Simulation summary

Formula, Space group, System, experiment, Functional, Remark, Electron affinity [eV]
Ca2ZnAsN, No. 11, "(001) face, Ca termination above As, from the bulk band edges", -, HSE06, -, 1.17
mcbirneyite (copper(II) orthovanadate), -, "(001) face, O termination above O and Cu, from the bulk band edges", -, HSE06, -, 4.43
Sr2Bi2O2Se3, C2/m, "(20-1) surface, ending in Se over Bi, from the bulk band edges", -, r2SCAN, -, 3.44
BiGeTe3, No. 162, "(11-26) face, 1.5 Te (out of BiGeTe3) termination above Ge0.5Te1.5 (out of BiGeTe3), BiGe0.5Te1.5 (out of BiGeTe3), BiGeTe1.5 (out of BiGeTe3) and BiGeTe3, from the bulk band edges", -, r²SCAN+rVV10, -, 4.62
yttrium bismuth fluoride (YBiF6), No. 225, "(100) face, F termination above YBiF4, from the bulk band edges", -, HSE06, -, 2.58
BaMgF4 (barium magnesium fluoride), No. 36, "(110) face, F termination above Ba, from the bulk band edges", -, HSE06, -, -0.79
strontium zinc chromium oxide (SrZnCr2O8), No. 148, "(10-14) face, O termination above O, O, O and SrZnCr2, from the bulk band edges", -, r2SCAN, -, 5.34
Sc2Se2S, No. 12, "(131) face, S termination above Sc4Se4, from the bulk band edges", -, r2SCAN, -, 4.48
InSb3S6, P21/m, "(100) surface, ending in S over Sb, from the bulk band edges", -, r²SCAN+rVV10, -, 4.00
BaAl4S7, Pmn21, "(010) surface, ending in BaS3 over 2 Al, from the bulk band edges", -, r2SCAN, -, 2.83
SrTiO3, P21/m, "(001) surface, ending in O over Sr, from the bulk band edges", SrTiO3 (Pm-3m): electron affinity 3.9 eV, r2SCAN, -, 1.56
cubic lanthanum oxide, -, "(110) face, La4O6 termination above LaO2, from the bulk band edges", La2O3 (P-3m1): electron affinity 1.9 eV, r2SCAN, -, 0.51
C2H4LiO5P, P21/c, "(021) surface, ending in H over half a plane of H, LiO and 2 O, from the bulk band edges", -, r²SCAN+rVV10, -, 1.26
SrGe2O5, No. 15, "(110) face, O termination above Sr, from the bulk band edges", -, r2SCAN, -, 4.54
zinc beryllium telluride (Zn3BeTe4), No. 215, "(210) face, a half-occupied layer of Zn termination above Te, Zn (out of ZnBe) and Te, from the bulk band edges", -, r²SCAN+rVV10, -, 2.72
spurrite Ca5Si2O8(CO3), -, "(100) face, 2 O termination above Ca, from the bulk band edges", -, HSE06, -, 1.81
K2Cu3(SeO3)4, No. 2, "(010) face, K termination above O, from the bulk band edges", -, HSE06, -, 2.79
SrTe3O8, P42/m, "(110) surface, ending in half a plane of Sr over O, from the bulk band edges", -, r2SCAN, -, 2.24
strontium magnesium rhodium oxide (Sr2MgRhO6), No. 87, "(110) face, O termination above MgRhO2, from the bulk band edges", -, r2SCAN, -, 5.76
La2Te4O11, No. 15, "(001) face, a half-occupied layer of O termination above Te, from the bulk band edges", -, HSE06, -, 1.58
SrAg2GeF8, No. 10, "(001) face, F termination above 2 Ag, from the bulk band edges", -, HSE06, -, 2.47
α-potassium gadolinium tungstate, -, "(110) face, 3 O termination above W2O2, from the bulk band edges", -, HSE06, -, 2.46
sarcopside-type nickel phosphate, -, "(001) face, Ni termination above O, from the bulk band edges", -, HSE06, -, 1.94
NbVO5, P4/nmm, "(001) surface, ending in O over Nb and 4 O, from the bulk band edges", -, HSE06, -, 6.61
Ho2Zn(SO4)2(TeO3)2, No. 2, "(001) face, a half-occupied layer of Zn termination above O, from the bulk band edges", -, r2SCAN, 4f levels left out, 1.93
MgZnSe2, Pmn21, "(100) surface, ending in MgZnSe2 over MgZnSe2, from the bulk band edges", -, r²SCAN+rVV10, -, 3.68
mercury arsenide (HgAs2), No. 164, "(0001) face, a half-occupied layer of Hg termination above As, from the bulk band edges", -, HSE06, -, 4.35
Tl3PS4, Pnma, "(010) surface, ending in Tl over S, from the bulk band edges", -, r²SCAN+rVV10, -, 2.89
cadmium zinc sulfide (CdZn3S4), No. 215, "(110) face, CdZnS2 termination above S, from the bulk band edges", -, r2SCAN, -, 3.91
barium hafnium ruthenium oxide (Ba4HfRu3O12), No. 166, "(0001) face, 3 O termination above Ba and Ru, from the bulk band edges", -, HSE06, -, 4.03
HfZrO4 (HZO), No. 4, "(102) face, ZrO termination above HfO, from the bulk band edges", -, r2SCAN, -, 2.30
magnesium cadmium tin phosphide (MgCdSn2P4), No. 82, "(001) face, a half-occupied layer of P termination above MgSn, from the bulk band edges", -, HSE06, -, 4.07